First-principles data

the aqueous reaction HF + Si(SiH3)2(OSiH3)2 → SiF(SiH3)(OSiH3)2 + SiH4, undissociated molecules at 1 mol/L in pure water, no explicit solvent | r2SCAN-D4/SMD//B3LYP-D4 (remark: checked against only a few measurements; the continuum hydrates HF too weakly) | Gibbs free energy of reaction at 25 °C -159.4 kJ/mol
solution-phase reaction HF + GeH3(GeH3) → GeH2F(GeH3) + H2 (solvent: water), in pure water, 1 M undissociated molecules, continuum solvation only | PBE0-D3(BJ)/SMD//B3LYP-D4 (remark: checked against only a few measurements; the continuum hydrates HF too weakly) | Gibbs free energy of reaction at 25 °C -21.7 kJ/mol
the aqueous reaction H2O + Mo(O)2(OH)(OMo(O)2(OH)) → Mo(O)2(OH)2 + Mo(O)2(OH)2, undissociated molecules at 1 mol/L in pure water, no explicit solvent | ωB97M-V/C-PCM//B3LYP-D4 (remark: checked against only a few measurements) | Gibbs free energy of reaction at 25 °C -2.0 kJ/mol
solution-phase reaction SiH2(NH2)(NHSiH3) + H3PO4 → P(O)(OH)2(OSiH2NH2) + SiH3(NH2) (solvent: water), in pure water, 1 M undissociated molecules, continuum solvation only | PBE0-D3(BJ)/SMD//B3LYP-D4 (remark: checked against only a few measurements) | Gibbs free energy of reaction at 25 °C -43.1 kJ/mol
the aqueous reaction Br2 + GeH2(GeH3)2 → HBr + GeHBr(GeH3)2, undissociated molecules at 1 mol/L in pure water, no explicit solvent | LC-ωPBE-D3(BJ)/SMD//B3LYP-D4 (remark: checked against only a few measurements) | Gibbs free energy of reaction at 25 °C -195.6 kJ/mol
aqueous reaction H3PO4 + Ti(OH)3(OSi(OH)3) → Si(OH)3(OP(O)(OH)2) + Ti(OH)4, in pure water, 1 M undissociated molecules, continuum solvation only | ωB97M-V/C-PCM//B3LYP-D4 (remark: checked against only a few measurements) | Gibbs free energy of reaction at 25 °C 8.1 kJ/mol
the aqueous reaction HF + Si(SiH3)3(OSiH3) → SiF(SiH3)2(OSiH3) + SiH4, undissociated molecules at 1 mol/L in pure water, no explicit solvent | r2SCAN-D4/SMD//B3LYP-D4 (remark: checked against only a few measurements; the continuum hydrates HF too weakly) | Gibbs free energy of reaction at 25 °C -124.8 kJ/mol
the aqueous reaction H2O + In(OH)2(OInF(OH)(H2O))(H2O) → InF(OH)2(H2O) + In(OH)3(H2O), undissociated molecules at 1 mol/L in pure water, no explicit solvent | ωB97M-V/C-PCM//B3LYP-D4 (remark: checked against only a few measurements) | Gibbs free energy of reaction at 25 °C 38.4 kJ/mol
solution-phase reaction CH3C(O)OOH + SiH(GeH3)(SiH3)2 → CH3COOH + SiH(SiH3)2(OGeH3) (solvent: water), in pure water, 1 M undissociated molecules, continuum solvation only | r2SCAN-D4/SMD//B3LYP-D4 (remark: checked against only a few measurements) | Gibbs free energy of reaction at 25 °C -386.9 kJ/mol
solution-phase reaction CH3C(O)OOH + GeH2(OH)(SnH3) → CH3COOH + GeH2(OH)(OSnH3) (solvent: water), in pure water, 1 M undissociated molecules, continuum solvation only | LC-ωPBE-D3(BJ)/SMD//B3LYP-D4 (remark: checked against only a few measurements) | Gibbs free energy of reaction at 25 °C -363.4 kJ/mol
aqueous transformation of the reactants HCl and Zn(OH)(OZn(OH)(H2O)2)(H2O)2 into the products ZnCl(OH)(H2O)2 and Zn(OH)2(H2O)2, in pure water, 1 M undissociated molecules, continuum solvation only | LC-ωPBE-D3(BJ)/SMD//B3LYP-D4 (remark: checked against only a few measurements) | Gibbs free energy of reaction at 25 °C -49.0 kJ/mol
reaction HF + Si(OH)3(OHf(OH)3) → Si(OH)4 + HfF(OH)3 in aqueous solution, in pure water, 1 M undissociated molecules, continuum solvation only | LC-ωPBE-D3(BJ)/SMD//B3LYP-D4 (remark: checked against only a few measurements; the continuum hydrates HF too weakly) | Gibbs free energy of reaction at 25 °C -40.0 kJ/mol
the aqueous reaction H2O2 + GeCl(OH)2(OGeH3) → GeCl(OH)2(OOH) + GeH3(OH), undissociated molecules at 1 mol/L in pure water, no explicit solvent | PBE0-D3(BJ)/SMD//B3LYP-D4 (remark: checked against only a few measurements) | Gibbs free energy of reaction at 25 °C 22.6 kJ/mol
solution-phase reaction NH3 + Si(OH)(OSiH3)3 → Si(OH)(NH2)(OSiH3)2 + SiH3(OH) (solvent: water), in pure water, 1 M undissociated molecules, continuum solvation only | r2SCAN-D4/SMD//B3LYP-D4 (remark: checked against only a few measurements) | Gibbs free energy of reaction at 25 °C 51.0 kJ/mol
solution-phase reaction H2O + Si(OH)3(SiH2OH) → SiH3(OH) + Si(OH)4 (solvent: water), in pure water, 1 M undissociated molecules, continuum solvation only | r2SCAN-D4/SMD//B3LYP-D4 (remark: checked against only a few measurements) | Gibbs free energy of reaction at 25 °C -134.3 kJ/mol
the aqueous reaction HF + SiH3Br → HBr + SiH3F, undissociated molecules at 1 mol/L in pure water, no explicit solvent | ωB97M-V/C-PCM//B3LYP-D4 (remark: checked against only a few measurements) | Gibbs free energy of reaction at 25 °C -31.6 kJ/mol
solution-phase reaction CH3C(O)OOH + SiHF2(OH) → CH3COOH + SiF2(OH)2 (solvent: water), in pure water, 1 M undissociated molecules, continuum solvation only | LC-ωPBE-D3(BJ)/SMD//B3LYP-D4 (remark: checked against only a few measurements) | Gibbs free energy of reaction at 25 °C -448.5 kJ/mol
solution-phase reaction H2O + Nb(O)(OH)2(ONb(O)(OH)2) → Nb(O)(OH)3 + Nb(O)(OH)3 (solvent: water), in pure water, 1 M undissociated molecules, continuum solvation only | DLPNO-CCSD(T)/CBS//B3LYP-D4 plus ωB97M-V/SMD solvation (remark: checked against only a few measurements) | Gibbs free energy of reaction at 25 °C 16.7 kJ/mol
reaction of Si(OH)3(NHBH2) with H3PO4 in aqueous solution to form BH2(NH2) and Si(OH)3(OP(O)(OH)2), in pure water, 1 M undissociated molecules, continuum solvation only | r2SCAN-D4/SMD//B3LYP-D4 (remark: checked against only a few measurements) | Gibbs free energy of reaction at 25 °C -52.1 kJ/mol
the aqueous reaction CH3C(O)OOH + GeH2(GeH3)2 → CH3COOH + GeH2(GeH3)(OGeH3), undissociated molecules at 1 mol/L in pure water, no explicit solvent | LC-ωPBE-D3(BJ)/SMD//B3LYP-D4 (remark: checked against only a few measurements) | Gibbs free energy of reaction at 25 °C -344.0 kJ/mol
aqueous reaction Si(OH)3(N(CH3)2) + H3PO4 → CH3(NHCH3) + Si(OH)3(OP(O)(OH)2), in pure water, 1 M undissociated molecules, continuum solvation only | r2SCAN-D4/SMD//B3LYP-D4 (remark: checked against only a few measurements) | Gibbs free energy of reaction at 25 °C -58.1 kJ/mol
solution-phase reaction HF + SiCl(OH)2(OSiH3) → HCl + SiF(OH)2(OSiH3) (solvent: water), in pure water, 1 M undissociated molecules, continuum solvation only | PBE0-D3(BJ)/SMD//B3LYP-D4 (remark: checked against only a few measurements; the continuum hydrates HF too weakly) | Gibbs free energy of reaction at 25 °C -38.0 kJ/mol
the aqueous reaction CH3COOH + Sn(OH)2(CH3)(OSn(OH)2(CH3)) → Sn(OH)2(CH3)(OC(O)(CH3)) + Sn(OH)3(CH3), undissociated molecules at 1 mol/L in pure water, no explicit solvent | r2SCAN-D4/SMD//B3LYP-D4 (remark: checked against only a few measurements) | Gibbs free energy of reaction at 25 °C -15.1 kJ/mol
the aqueous reaction H2O + SiH(OH)(PH2)(SiH3) → Si(OH)2(PH2)(SiH3) + H2, undissociated molecules at 1 mol/L in pure water, no explicit solvent | ωB97M-V/C-PCM//B3LYP-D4 (remark: checked against only a few measurements) | Gibbs free energy of reaction at 25 °C -86.7 kJ/mol
reaction H3PO4 + Ti(OH)2(OOH)(NHTi(OH)3) → Ti(OH)2(OOH)(OP(O)(OH)2) + Ti(OH)3(NH2) in aqueous solution, in pure water, 1 M undissociated molecules, continuum solvation only | r2SCAN-D4/SMD//B3LYP-D4 (remark: checked against only a few measurements) | Gibbs free energy of reaction at 25 °C -70.2 kJ/mol
formation of [Si(O)(OH)3]⁻ and SiH3(OH) from [Si(O)(OH)2(OSiH3)]⁻ and H2O in aqueous solution, in pure water, 1 M undissociated molecules, continuum solvation only | ωB97M-V/C-PCM//B3LYP-D4 (remark: checked against only a few measurements) | Gibbs free energy of reaction at 25 °C 8.7 kJ/mol
aqueous reaction HOOCCOOH + Zn(OH)(OZn(OH)(H2O)2)(H2O)2 → Zn(OH)(OC(O)(C(O)(OH)))(H2O)2 + Zn(OH)2(H2O)2, in pure water, 1 M undissociated molecules, continuum solvation only | ωB97M-V/SMD//B3LYP-D4 (remark: checked against only a few measurements) | Gibbs free energy of reaction at 25 °C -19.9 kJ/mol | electronic energy change of the reaction -3.4 kJ/mol
the aqueous reaction H2O + P(O)(OH)2(OB(OH)2) → H3PO4 + B(OH)3, undissociated molecules at 1 mol/L in pure water, no explicit solvent | PBE0-D3(BJ)/SMD//B3LYP-D4 (remark: checked against only a few measurements) | Gibbs free energy of reaction at 25 °C -18.7 kJ/mol
solution-phase reaction Si(CH3)2(OSiH3)2 + HF → SiF(CH3)2(OSiH3) + SiH3(OH) (solvent: water), in pure water, 1 M undissociated molecules, continuum solvation only | LC-ωPBE-D3(BJ)/SMD//B3LYP-D4 (remark: checked against only a few measurements; the continuum hydrates HF too weakly) | Gibbs free energy of reaction at 25 °C -29.4 kJ/mol
solution-phase reaction H2O2 + Si(OH)3(OHfF3) → HfF3(OOH) + Si(OH)4 (solvent: water), in pure water, 1 M undissociated molecules, continuum solvation only | PBE0-D3(BJ)/SMD//B3LYP-D4 (remark: checked against only a few measurements) | Gibbs free energy of reaction at 25 °C 8.8 kJ/mol
solution-phase reaction H2O + Si(OH)2(NHSiH3)2 → SiH3(NH2) + Si(OH)3(NHSiH3) (solvent: water), in pure water, 1 M undissociated molecules, continuum solvation only | PBE0-D3(BJ)/SMD//B3LYP-D4 (remark: checked against only a few measurements) | Gibbs free energy of reaction at 25 °C -32.6 kJ/mol
solution-phase reaction HF + GeCl2(OH)(OGeH3) → GeH3(OH) + GeFCl2(OH) (solvent: water), in pure water, 1 M undissociated molecules, continuum solvation only | LC-ωPBE-D3(BJ)/SMD//B3LYP-D4 (remark: checked against only a few measurements; the continuum hydrates HF too weakly) | Gibbs free energy of reaction at 25 °C -8.3 kJ/mol